{"compound": "gaseous PdH2", "system": "name: palladium dihydride", "method": "ωB97X-D3(BJ)", "remark": "a species has a lower, rearranged form", "centre-to-ligand Pd–H distance [angstrom]": 1.610, "angle between two Pd–H bonds [degrees]": 134}
{"compound": "I in place of one Rh atom 0.5 Å below the Si-terminated MnP-type RhSi(011) surface", "system": "axes b < a < c, I relaxes off the site", "method": "rev-vdW-DF2", "remark": "this method missed its lab check on pure metals", "reaction energy for substituting I for Rh, consuming HI(g) and yielding ½ H₂(g) and Rh(s) [eV]": 0.39}
{"compound": "gaseous FeCl2(CO)4", "system": "name: tetracarbonyldichloroiron", "method": "ωB97M-V//ωB97X-D3(BJ)", "ground-state multiplicity": 1}
{"compound": "Si_3≡C• defect near the interface of SiO₂ on the polar faces of 4H-SiC", "system": "0.8 Å into the 4H-SiC from interface 2, the C face, (000-1), of 4H-SiC against SiO2, total charge 0, reaction: C• + H2O → C-OH + H", "method": "HSE06", "remark": "one path at one site in one model; the released atom ends up bonded, not free; an end point may not be fully relaxed; not checked against measurements", "activation energy for the reverse reaction, Ea,r [eV]": 0.86}
{"compound": "amorphous phase of InGaZnO₄ (3 K/ps quench)", "system": "Ga atom (neighbours O at 1.89, 1.90, 2.00 and 2.13 Å; H at 1.64 Å; nearest metal Zn at 2.87 Å; 1.64 Å from the defect) at interstitial H (charge -1; as H on metal; nearest metals Ga at 1.6 Å, Zn at 1.8 Å, Zn at 2.5 Å, Ga at 2.6 Å and Zn at 2.7 Å)", "method": "r2SCAN", "remark": "such values missed their lab check; a learned potential made the glass; usually not the lowest form at this charge", "⁷¹Ga quadrupole coupling C_Q (eQV_zz/h) [MHz]": -9.3, "quadrupolar asymmetry parameter ηQ": 0.50}
{"compound": "Si3N4", "space_group": "P63/m", "system": "β-Si3N4-type structure, in tension along [0001], other stresses relaxed", "method": "PBEsol", "σ_true at 23.8% tensile strain [GPa]": 51.6, "σ_true at 24.4% tensile strain [GPa]": 51.0, "σ_true at 25% tensile strain [GPa]": 49.5}
{"compound": "H abstraction from SiH₃N(C(CH₃)(NCH₃))(CH₃)* by the Si-terminated NiSi₂(111) surface to give SiH₂N(C(CH₃)(NCH₃))(CH₃)* and H*", "method": "harmonic transition-state theory on optB88-vdW//rev-vdW-DF2", "remark": "the same calculation in rev-vdW-DF2 missed its lab check on barriers; it probably has a faster way to split", "log10(kf/s⁻¹) at 200 °C": 11.3, "log10(kf/s⁻¹) at 300 °C": 11.5, "log10(kf/s⁻¹) at 400 °C": 11.7, "log10(k_rev/s⁻¹) at 300 °C, per site at unit coverages": 4.9, "log10 of the reactive sticking probability at 300 °C": 0.0}
{"compound": "zinc-blende GaAs", "space_group": "F-43m", "system": "Si on Ga's site, in the growth that favours it most, with chemical potentials relative to the elements of -0.16 eV for Si and -0.82 eV for Ga", "method": "r2SCAN with HSE06 band edges + a hydrogenic model with r2SCAN's band mass", "remark": "not converged with the cell's size; not checked against measurements", "defect formation energy at the valence band maximum (q = 0) [eV]": 1.02}
{"compound": "amorphous SiO₂ film surface with an areal OH density of 4.1/nm²", "system": "reaction [C2H3O2]* + HfCp(NMe2)3 → NMe2* + [C2H3O2]Hf(C5H5)(NMe2)2 (HfCp(NMe2)3 = (cyclopentadienyl)tris(dimethylamido)hafnium) at a full inhibitor layer of acetic acid (bound by AcOH + OH* → C2H3O2* + H2O; 3.4 per nm²), supercell area of 1.45 nm²", "method": "optB88-vdW//r2SCAN+rVV10", "remark": "not checked against measurements; one patch of a glass that a learned potential made; the separated products may be too high; the slab has a lower form", "energy of the separated products relative to the separated reactants [eV]": -0.42}
{"compound": "4H-SiC", "space_group": "P63mc", "system": "Co on Si's site, on the hexagonal site of Si, net spin 3 μB at charge 0 and 4 μB at charge -1, in a metastable form at charge 0", "method": "r2SCAN", "remark": "the spin is unsure; a lower electronic state was found; from an extrapolated curve; such barriers missed their lab check, and real ones can be far lower", "classical thermal barrier for hole capture from the 1D configuration-coordinate model, starting charge state -1 [eV]": 0.42}
{"compound": "native oxide of molybdenum, modeled as amorphous MoO₃ with 4.1 OH per nm²", "system": "dichlorobis(cyclopentadienyl)hafnium adsorbed, surface cell area 1.46 nm², p = 10 Pa", "method": "transition-state theory on HSE06-D3(BJ)//r2SCAN+rVV10", "remark": "not checked against measurements; one patch of a glass that a learned potential made", "log10 of the equilibrium site occupancy (fraction of sites) by the intact molecule at 250 °C, neglecting reactions": -8.1}
{"compound": "undercoordinated C site (three Si neighbors, one dangling bond) to which H has been added near the boundary between Al₂O₃ and 4H-SiC(0001)", "system": "1.1 Å deep in 4H-SiC, interface 2, C-face (0001̄) 4H-SiC/Al₂O₃", "method": "HSE06", "remark": "one site in one model; a lower structure may be missing; this method missed its lab check", "defect passivation energy (products minus reactants) for a molecular H₂ reservoir, with EF midway between the VBM and CBM of 4H-SiC [eV]": -1.65}
{"compound": "GaN (wurtzite), Mg content 4.17% and Zr content 4.17% of cation sites", "system": "stress-free, one Ga₄₄Mg₂Zr₂N₄₈ SQS, homogeneous ferroelectric reversal along the path through the layered-hexagonal nonpolar reference", "method": "HSE06 on r2SCAN+rVV10 geometries", "remark": "not checked against measurements", "energy barrier to polarisation reversal, ΔEb [meV per formula unit]": 415.7}
{"compound": "AlN (wurtzite), Ca content 4.17% and Ta content 2.08% of cation sites", "system": "stress-free, Al₄₅Ca₂TaN₄₈ SQS supercell, one configuration", "method": "r2SCAN+rVV10", "remark": "not checked against measurements", "lattice parameter a [angstrom]": 3.140, "unit-cell parameter c [angstrom]": 5.006}
{"compound": "diamond cubic silicon", "system": "potassium at an interstitial site", "method": "r2SCAN with HSE06 band edges", "remark": "a lower state may be missing", "maximum stable charge state [e]": 1, "lowest stable charge state q [e]": 0.00}
{"compound": "the reaction Si2H6* → SiH3SiH2* + H* on Si-terminated C54-TiSi2(111) precovered with 8.8 Br per nm²", "system": "1.36 nm² cell", "method": "r2SCAN+rVV10//rev-vdW-DF2", "remark": "the same calculation in rev-vdW-DF2 missed its lab check on clean surfaces' barriers; the surface itself rearranges; the layer rearranges into a higher form than its reference, and a lower one may exist; an adsorbed state may be short-lived; the layer has a lower arrangement that the search missed; the search may have missed a lower arrangement of the layer; may include a further rebuilding of the surface; the layer is metastable", "reverse activation barrier from the separately adsorbed products [eV]": 1.33}
{"compound": "m-HfO₂ (001) slab in vacuum (P21/c, 6 cation layers)", "system": "NH substituted for O on both faces, 1 per face per 26 Å² cell", "method": "r2SCAN+rVV10", "remark": "not checked against measurements", "mean cation Bader charge QB in cation layer 1 from the surface, averaged over the upper and lower faces [e]": 2.55, "mean cation Bader charge QB in cation layer 2 from the surface, averaged over the upper and lower faces [e]": 2.65, "mean cation Bader charge QB in cation layer 3 from the surface, averaged over the upper and lower faces [e]": 2.65}
{"compound": "the gas-phase dissociative ionization e⁻ + GaCpCl2 → GaCpCl⁺ + Cl + 2 e⁻", "method": "B2GP-PLYP-D3(BJ)//ωB97X-D3(BJ)", "remark": "not checked against measurements", "thermodynamic threshold (T = 0 K) [eV]": 10.63}
{"compound": "clean (110) facet of W", "system": "reaction HfCp(NMe2)3 → C11H22HfN3* + H* (by C-H scission; HfCp(NMe2)3 = (cyclopentadienyl)tris(dimethylamido)hafnium) at a full inhibitor layer of butanethiol (bound by BuSH → C4H9* + S* + ½ H2; 2.7 per nm²), surface cell area 1.48 nm², p = 10 Pa", "method": "transition-state theory on optB88-vdW//r2SCAN+rVV10", "remark": "not checked against measurements; an unconfirmed saddle; the inhibitors move aside, over an unknown barrier; with estimated vibrations", "Arrhenius activation energy referenced to the adsorbed state at 250 °C [eV]": 1.36, "log10 of the rate constant from the adsorbed state in s⁻¹ at 250 °C": -4.9, "log10 of the backward rate constant (s⁻¹) at 250 °C": 3.3, "log10 γ (γ = reaction probability per collision) at 250 °C": -14.1}
{"compound": "gaseous SiEt2Cl", "system": "name: chlorodiethylsilicon", "method": "CCSD(T)//ωB97X-D3(BJ)", "remark": "not checked against measurements", "VIE [eV]": 7.66, "adiabatic ionization energy (AIE) [eV]": 6.56, "vertical EA [eV]": 0.85, "VDE of the anion [eV]": 2.30}
{"compound": "gas-phase dissociation SnMe3Br⁻ → SnMe2Br⁻ + CH3", "method": "ωB97M-V//ωB97X-D3(BJ)", "remark": "not checked against measurements", "energy of dissociation at 0 K [eV]": 0.87}
{"compound": "gaseous WOCl2", "system": "name: dichlorooxotungsten", "method": "r2SCAN-D4//ωB97X-D3(BJ)", "remark": "the singlet is spin-contaminated, so the true gap may differ much; a ground state's spin is unsure", "singlet–triplet electronic energy gap (ES − ET) [eV]": 0.01}
{"compound": "1T-ZrS₂ monolayer, free-standing, with one top-side S point vacancy and one Na atom", "method": "r2SCAN+rVV10", "remark": "this method missed its lab check", "transition-state energy relative to the isolated atom, for passage through the sheet [eV]": 0.76, "energy relative to bulk Na at the transition state for passing through [eV]": 1.90, "relative energy of the pass-through transition state (zero: adatom on pristine sheet) [eV]": 3.38}
{"compound": "Ge₄Se₃S", "space_group": "P1̄", "system": "chlorine at an interstitial site, chemically ordered alloy, elemental reservoirs (Δμi = 0 for all species)", "method": "HSE06", "remark": "a lower state may be missing; not checked against measurements", "defect formation energy at mid-gap [eV]": 0.32, "equilibrium charge state for a mid-gap Fermi level [e]": -1, "defect formation energy at the valence band maximum (q = +1) [eV]": -0.23, "defect formation energy at the valence band maximum (q = -1) [eV]": 1.05}
{"compound": "amorphous In-Ga-Zn-O (In:Ga:Zn = 5:1:6)", "system": "In atom (bonded to 5 O; to 6 O without the defect; 3.45 Å from the defect) at an O vacancy (charge 0; the missing O was bonded to 1 In, 1 Ga and 1 Zn; nearest metals Zn at 1.5 Å, Ga at 1.7 Å, In at 2.7 Å, Zn at 3.2 Å and Zn at 3.4 Å)", "method": "LAK on r2SCAN geometries", "remark": "such values missed their lab check, which had only other elements; a learned potential made the glass; it may ionize in a larger cell; the sign means little, as η is near 1", "C_Q (e²qQ/h) of ¹¹⁵In [MHz]": 204}
{"compound": "zincblende SiGe", "system": "defect pair of boron on the silicon site and a germanium-site vacancy, ordered compound, not a random alloy, M_tot(q = 0) = 1 μB, M_tot(q = -1) = 0 μB", "method": "r2SCAN", "remark": "the same atoms are lower as another defect; the spin is unsure; this method missed its lab check", "(−1/0) defect level above the top of the valence band [eV]": 0.27, "(−1/0) defect level below the bottom of the conduction band [eV]": 0.50}
{"compound": "amorphous In-Ga-Zn-O (In:Ga:Zn = 5:1:3)", "system": "Ga atom (bonded to 4 O; 2.46 Å from the defect) at interstitial H (charge -1; as a hydroxyl; nearest metals Zn at 2.4 Å, Ga at 2.5 Å, In at 2.6 Å, In at 2.7 Å and In at 2.8 Å)", "method": "r2SCAN", "remark": "such values missed their lab check; a learned potential made the glass; metals trap two of the electrons, and in HSE06 such forms are almost never as stable as charge +1", "⁷¹Ga quadrupole coupling C_Q (eQV_zz/h) [MHz]": 21.1, "quadrupolar asymmetry parameter ηQ": 0.51}
{"compound": "gas-phase reaction HfCp2Cl2 + Si(O)(OSiH3)2 → Hf(OSi(OSiH3)2(cyclo[CHCHCHCHCH]))CpCl2", "system": "second reactant: a molecular model of a silanone, which is an Si=O; surface modeled: silica", "method": "ωB97X-D3(BJ)", "entropy of reaction at 298 K and 1 bar [J/(mol K)]": -181.2, "ZPE contribution to the enthalpy of reaction [kJ mol⁻¹]": 0.4}
{"compound": "amorphous GaF3", "system": "reaction Ga(CH3)* + 2 F* → Ga vacancy + GaF2(CH3)(g) at a top Ga atom (originally bonded to 5 F), 1.39 nm² cell", "method": "RPBE//r2SCAN+rVV10", "remark": "not checked against measurements; one site of one small amorphous model", "desorption energy of the etching product [eV]": 1.87}
{"compound": "iridium", "space_group": "Fm3̄m", "system": "(100) equi-biaxial tensile straining with free Poisson relaxation perpendicular to the plane", "method": "r2SCAN", "lowest vibrational frequency of a small supercell biaxially strained by 6% (rigid translations removed, imaginary shown as negative) [THz]": 0.27}
{"compound": "aqueous species Ag(CN)₂⁻", "system": "linear, singlet, ligand bound by 2 C; ligand, in any protonation state: cyanide", "method": "B3LYP-D4/C-PCM with no outer waters", "bond distance R(Ag–C) to the ligand [angstrom]": 2.062}
{"compound": "hydroxylated monoclinic ZrO₂ (1̄11) surface with a bridging OH density of 4.5 nm⁻²", "system": "reaction C4H10O3P* + H2O → BuPO3H2 + OH* at a full inhibitor layer of butylphosphonic acid (bound by BuPO3H2 + OH* → PC4H10O3* + H2O; 4.5 per nm²), surface cell area 1.33 nm², p = 10 Pa", "method": "transition-state theory on rev-vdW-DF2//r2SCAN+rVV10", "remark": "r2SCAN+rVV10 missed its lab check on layers' densities and losses; a higher saddle may lie on the way; the reference surface relaxed to a lower form", "Arrhenius activation energy referenced to the adsorbed state at 250 °C [eV]": 0.62, "log10 of the rate constant from the adsorbed state in s⁻¹ at 250 °C": 6.0, "log10 γ (γ = reaction probability per collision) at 250 °C": -11.0}